| crystal | symmetry | system | theory | calculated band gap [eV] | expt. |
|---|---|---|---|---|---|
| lanthanum copper zinc boride LaCu2Zn2B | P4/mmm | - | AM05 | 0.0 | - |
| lithium tetraselenophosphate (Li3PSe4) | I-42m | - | HSE | 3.0 | - |
| In3AlAs3Sb | Pmm2 | - | HSE | 0.7 | - |
| francium gold copper selenide FrAu2CuSe2 | C2/m | cell parameters taken from FrAu2CuS2 | HISS | 2.2 | - |
| beryllium zinc selenide BeZnSe2 | I-42d | - | HSE | 3.6 | - |
| iridium tin telluride IrSnTe4 | C2/m | uniaxially strained by +4.5% along [001], zero transverse strain | mBEEF | 0.0 | - |
| ZrTi2S2Se4 | P3m1 | cell parameters taken from ZrSn2S2Se4 | HSE06+D3(BJ) | 0.7 | - |
| Cd6Hg2Se5Te3 | P3m1 | - | HSE | 0.4 | - |
| nickel aluminum arsenide Ni5AlAs | P4/mmm | - | r²SCAN | 0.0 | - |
| sodium potassium bromide NaK3Br4 | Cmmm | - | HSE | 5.5 | - |
| Fe3CoNi2 | Pmmm | - | LDA (VWN) | 0.0 | - |
| TlBiS2 | R3m | on the lattice of TlBiSe2 | r²SCAN | 1.3 | unstrained TlBiS2 (R-3m): band gap = 0.4 eV |
| dimagnesium silicate (Mg2SiO4) | Cmc21 | external pressure of 20 GPa | HSE | 7.8 | Mg2SiO4 (forsterite, olivine, Pnma) at ambient pressure: band gap = 8.8 eV (approximate) |
| titanium(II) oxide (TiO) | P-62m | (0001) biaxial strain, ε∥ = +4.5%, ε⊥ = 0 | GGA-PBEsol | 0.0 | - |
| barium mercury germanide Ba2HgGe | Fm-3m | cell parameters taken from Sr2HgGe | MVS | 0.0 | - |
| intermetallic W2Co3Al | Cmmm | -3.6% equibiaxial strain in (001) | r2SCAN+SOC | 0.0 | - |
| RbTlS | P3m1 | - | HSE | 2.1 | - |
| ZrNiGe | P-62m | - | HISS+SOC | 0.0 | - |
| AlGa2PAs2 | I-4m2 | +3% strain applied along the [100] axis | TPSSh | 1.8 | - |
| intermetallic MgZrZn | P4/nmm | (001) biaxial strain, ε∥ = +3.6%, ε⊥ = 0 | HSE12s | 0.0 | - |
| tantalum titanium tungsten carbide TaTi2W3C3 | P3m1 | - | HSEsol | 0.0 | - |
| strontium palladium hydride SrPdH6 | R-3m | uniaxially strained by -2.25% along [0001], zero transverse strain | HSE | 2.7 | - |
| Ca3LaAl8 | P3m1 | - | HISS | 0.0 | - |
| marcasite-type FeSe2 | Pnnm | +3% biaxial strain in the (010) plane, other dimensions held | r2SCANh | 1.5 | unstrained FeSe2 (Pnnm): band gap = 0.9 eV |
| lithium indium fluoride LiInF4 | Cmmm | cell parameters taken from LiGaF4 | DFT-LDA | 4.7 | - |
| intermetallic Ni2AuAg3 | P4/mmm | - | HSE | 0.0 | - |
| intermetallic Mg2Sc2Cu | I4/mmm | -1.5% strain applied along the [100] axis | HSE03 | 0.0 | - |
| GaAl2BP4 | P3m1 | - | r²SCAN | 1.1 | - |
| intermetallic TiIrCu | I4mm | - | r2SCAN+rVV10 | 0.0 | - |
| TlHgInCl6 | P312 | - | TASK | 3.8 | - |
| dititanium nitride (Ti2N) | P63/mmc | - | r²SCAN | 0.0 | - |
| VWSi2C4 | P3m1 | cell parameters taken from NbWSi2C4 | DFT-LDA | 0.0 | - |